Simulation summary

Q: What does TPSSh give for La4Se3S3 in Pm (1 + 1 superlattice)?
A: The theoretical band-gap energy is 1.33 eV.

Q: What does PET-OMat-S (machine-learned potential) give for orthorhombic CoCuMo$_{2}$ in Pmm2, orthorhombic?
A: The largest normal-mode wavenumber at the simulation cell's Brillouin-zone center is 262.5 cm^-1.

Q: What does r²SCAN give for orthorhombic Ga$_{4}$GeLa$_{2}$Pd$_{2}$Si in Pmm2, orthorhombic (1 + 1 superlattice)?
A: The average bond length from Ge to its 5 closest atoms is 2.570 angstrom.

Q: What does GGA-PBEsol give for rhombohedral CGaZr$_{2}$ in R3m, rhombohedral?
A: The cell volume per atom is 16.6 Å³/atom.

Q: What does r²SCAN give for orthorhombic HfMo$_{2}$N$_{4}$TiV$_{4}$ in Pmm2, orthorhombic (1 + 1 superlattice)?
A: The D$_{calc}$ is 8.111 g/cc, the mean distance to the closest neighbouring atom is 2.042 angstrom, the cell length a is 4.182 angstrom, the lattice parameter b is 4.230 angstrom, the c lattice constant is 7.846 angstrom and the average bond length from Ti to its 3 closest atoms is 2.073 angstrom.

Q: What does r²SCAN give for tetragonal AgAu$_{8}$InLa$_{2}$ in P$\bar{4}$m2, tetragonal (1 + 1 superlattice)?
A: The D$_{calc}$ is 13.76 g/cc, the mean distance to the closest neighbouring atom is 2.939 angstrom, the cell length a is 5.589 angstrom, the c lattice constant is 8.024 angstrom, the average bond length from Ag to its 16 closest atoms is 3.313 angstrom and the average bond length from In to its 16 closest atoms is 3.345 angstrom.

Q: What does r²SCAN give for hexagonal LiO$_{2}$Ta in P6$_{3}$/mmc, hexagonal?
A: The harmonic average of the effective mass of holes over crystal directions is 0.666 m_e.

Q: What does PET-MAD-S 1.6 (machine-learned potential) give for orthorhombic Al$_{3}$Nb$_{2}$Pt$_{3}$ in Pmmn, orthorhombic (2 + 2 superlattice)?
A: The bulk modulus K is 167 GPa.

Task: estimate the HSE result for orthorhombic AlHfNTiZr in Pmma, orthorhombic (2 + 2 superlattice).
Answer: theoretical band-gap energy 0.00 eV

Task: estimate the PBEsol+SOC result for cubic PdSbTm in F$\bar{4}$3m, cubic.
Answer: electronic density of states near the Fermi level (within about 0.4 eV) 2.401 states/eV per atom, largest local spin magnetic moment μ$_{spin}$ 1.317 μ_B and maximum absolute local orbital moment 2.549 μ_B

Task: estimate the PET-MAD-S 1.6 (machine-learned potential) result for orthorhombic HfPt$_{3}$Zr$_{2}$ in Immm, orthorhombic.
Answer: ΔH$_{f}$ -1.17 eV per atom

Task: estimate the DFT-LDA result for HgRu2P in Cmcm.
Answer: electronic density of states near the Fermi level (within about 0.4 eV) 0.714 states/eV per atom

Task: estimate the r²SCAN result for orthorhombic AlRbS$_{2}$ in Ama2, orthorhombic.
Answer: cell volume per atom 31.7 Å³/atom

Task: estimate the HSE result for tetragonal CaGe$_{2}$IrPt in P4/nmm, tetragonal.
Answer: electronic density of states near the Fermi level (within about 0.4 eV) 0.284 states/eV per atom

Task: estimate the DFT-LDA result for monoclinic Hf$_{2}$Se$_{3}$Te$_{3}$Ti$_{2}$ in Pm, monoclinic (1 + 1 superlattice).
Answer: electronic density of states near the Fermi level (within about 0.4 eV) 0.653 states/eV per atom

Q: What does optPBE-vdW give for orthorhombic CrNb$_{5}$ in Cmmm, orthorhombic?
A: The electronic density of states near the Fermi level (within about 0.4 eV) is 1.256 states/eV per atom.

Task: estimate the HSEsol result for trigonal CNbZr in P$\bar{3}$m1, trigonal (2 + 2 superlattice).
Answer: theoretical band-gap energy 0.00 eV

Task: estimate the GGA-PBEsol result for monoclinic BiInO$_{8}$V$_{2}$ in P2/c, monoclinic (2 + 2 superlattice).
Answer: ΔH$_{f}$ -1.98 eV per atom

Task: estimate the HSE result for RuAl2 in Pnma.
Answer: ΔH$_{f}$ -0.77 eV per atom

Task: estimate the SevenNet-l3i5 (machine-learned potential) result for Ru2P2SeS in Pc (2 + 2 superlattice).
Answer: Hill shear modulus 62.93 GPa, Hill-averaged Young's modulus 165.6 GPa, largest normal-mode wavenumber at the simulation cell's Brillouin-zone center 405.3 cm^-1, Hill-averaged Poisson ratio 0.316, longitudinal sound speed in the polycrystalline material 5.995 km s⁻¹ and transverse acoustic velocity v$_{T}$ in polycrystalline form 3.111 km s⁻¹

Q: What does r²SCAN give for monoclinic AlGaRb$_{2}$S$_{4}$ in C2, monoclinic (1 + 1 superlattice) (remark: doubtful)?
A: The harmonic average of the effective mass of holes over crystal directions is 2.438 m_e.

Task: estimate the r²SCAN result for orthorhombic HfIrSi in Pnma, orthorhombic.
Answer: theoretical band-gap energy 0.00 eV
In experiments on HfIrSi (Pnma), the band gap is 0 eV (C37 (Co2Si type), a metal, no gap).

Task: estimate the PET-OMat-S (machine-learned potential) result for ScNbN2 in P63/mmc.
Answer: ΔH$_{f}$ -1.66 eV per atom

Q: What does HSE12s give for a 2D slab of Mn$_{2}$SSe$_{2}$ (two layers, turned 180°, Se over S)?
A: The electronic density of states near the Fermi level (within about 0.2 eV) is 0.216 states/eV per atom, the spin polarisation in the vicinity of the Fermi level is 100 % and the largest local spin magnetic moment μ$_{spin}$ is 4.358 μ_B.